DFT results

r²SCAN predicts that IrLa<sub>2</sub> (P4<sub>2</sub>/mnm, No. 136) has an average Bader volume of La of 30.7 Å³ and an average Bader volume of Ir of 40.0 Å³.